First-principles data

Compound & Symmetry & Method & Mean Na-site bond distance (CN = 2) [Å] \\
\hline
Na2GeO2 & C2/c & DFT-PBEsol & 2.238 \\